Calculated properties

At the MACE-MPA-0 (machine-learned potential) level, trigonal ZrSiC2 in P3m1, No. 156 (+2% biaxial strain in the (0001) plane) shows a lowest zone-center optical phonon frequency (negative if imaginary) of 46.03 cm-1.
According to DFT-PBEsol, orthorhombic WNb6 in Fmmm, No. 69 (+1.2% uniaxial strain along [100]) has an average DOS within approximately ±0.2 eV of the Fermi level of 1.169 states/eV per atom, a total energy per atom referenced to zero strain of 1.133 meV atom⁻¹ and a uniaxial stress (tension positive) of 2.350 GPa.
At the DFT-PBE level, TiTa2Nb2N5 in R3m (at 4 GPa) shows a cell volume per atom of 10.4 Å3/atom.
Experimentally, RuO2 (rutile, P42/mnm) at ambient pressure has a highest zone-centre phonon of 716 cm⁻¹ (single crystal, B2g, highest of Raman-active modes only, Raman scattering). According to PET-OMat-S (machine-learned potential), tetragonal ruthenium dioxide (RuO2) in P42/mnm, No. 136 (at 9 GPa) (remark: without LO-TO splitting) has a maximum zone-center phonon frequency (no LO-TO splitting) of 725 cm-1.
According to DFT-PBE, a 2D form of NbWReS6 has a calculated minimum vertical band gap of 1.377 eV.
At the DFT-HSE06 level, hexagonal LuPbAsI2 in P-6m2, No. 187 shows a calculated minimum vertical band gap of 1.371 eV.
According to revPBE, orthorhombic BiP3Se2Te4 in Imm2, No. 44 has an average DOS within approximately ±0.2 eV of the Fermi level of 0.488 states/eV per atom.
According to DFT-PBE, orthorhombic FePt3Ni2 in Pmmm, No. 47 has a length of lattice vector a of 2.717 Å, a unit-cell edge length b of 3.678 Å, a lattice parameter c of 16.34 Å, a mass density of 15.43 g/cm³ and an average nearest-neighbour interatomic distance of 2.649 Å.
At the HSE06@PBE level, tetragonal Mg2CdZnS4 in I-42m, No. 121 (-2.4% biaxial strain in the (001) plane) shows a calculated minimum vertical band gap of 3.302 eV.
At the WC level, trigonal AgTlSe2 in P3m1, No. 156 (remark: doubtful: the k-mesh, or the interpolation on it, may be too coarse) shows an average DOS within approximately ±0.2 eV of the Fermi level of 0.264 states/eV per atom and a mean Fermi speed of 2.605 10⁵ m/s.
According to PET-OMat-S (machine-learned potential), tetragonal Zr2N in P42/mnm, No. 136 (-3% biaxial strain in the (001) plane) has a total energy per atom referenced to zero strain of 29.83 meV atom⁻¹ and an average in-plane stress (tensile positive) of -11.28 GPa.
Experimentally, MgO (Fm-3m) has a formation enthalpy of -602 kJ/mol (298 K). At the DFT-PBEsol level, zinc-blende magnesium oxide shows a heat of formation of -2.67 eV/atom.
At the DFT-PBEsol level, monoclinic hafnium oxide (-3% uniaxial strain along [001], other dimensions held) shows an average electron effective mass of 1.35 mₑ.
At the MACE-MPA-0 (machine-learned potential) level, rhombohedral LaScB2O6 in R-3, No. 148 shows a heat of formation of -3.23 eV/atom.
According to PBE0@PBE, Bi2TeSe in P3m1 (-1.5% uniaxial strain along [1-100]) (remark: doubtful: the step to a band edge, which was taken from another method's bands, may not hold here) has a calculated band gap of 0.87 eV.
According to DFT-PBE, GeYSbS4 in I-4m2 has a heat of formation of -0.83 eV/atom.
At the DFT-PBEsol level, trigonal Mg5HgS6 in P3m1, No. 156 shows a heat of formation of -1.22 eV/atom.
At the SevenNet-l3i5 (machine-learned potential) level, tetragonal Hf2ZrNbO8 in P-4m2, No. 115 (remark: without LO-TO splitting) shows a maximum zone-center phonon frequency (no LO-TO splitting) of 645 cm-1.
According to PBEsol+D3, elpasolite Rb2NaAlF6 has a cell volume per atom of 14.0 Å3/atom.
According to DFT-PBEsol, δ-AuSn (at 1 GPa) has an average DOS within approximately ±0.2 eV of the Fermi level of 0.316 states/eV per atom, a mean Fermi speed of 11.40 10⁵ m/s, an orientationally averaged unscreened plasma frequency of 7.408 eV, an ωp (basal plane) of 7.629 eV, a ħω_p,c of 6.944 eV and an orientationally averaged ρλ figure of merit of 10.82 10⁻¹⁶ Ω m².
According to DFT-PBEsol, tetragonal AgLiCuS2 in I-4m2, No. 119 (at 4 GPa) has an average DOS within approximately ±0.2 eV of the Fermi level of 0.532 states/eV per atom.
According to DFT-r2SCAN, monoclinic LaScBr4Cl2 in Pm, No. 6 (remark: doubtful) has a hole conductivity effective mass (directional harmonic mean) of 2.200 mₑ.
According to DFT-PBE, monoclinic ordered Mg0.25Hg0.75Te in Cm, No. 8 has a cell volume per atom of 36.6 Å3/atom.
At the PET-OMat-S (machine-learned potential) level, cubic Si5C3 in P-43m, No. 215 shows a lowest zone-center optical phonon frequency (negative if imaginary) of 260.9 cm-1.